DFT results

We ran B3LYP-D4/C-PCM with no outer waters on [Sn(H2PO4)(OH)3(H2O)2]⁰(aq) (octahedral, singlet, ligand bound by 1 phosphoryl O, protonated at phosphoryl O ×2; ligand, in any protonation state: phosphate) and found that its bond length from Sn to the ligand's phosphoryl O is 2.089 Å, its shortest bond length from Sn to hydroxide is 1.996 Å, its longest bond length from Sn to hydroxide is 2.041 Å, its shortest bond length from Sn to water is 2.229 Å and its longest bond length from Sn to water is 2.239 Å.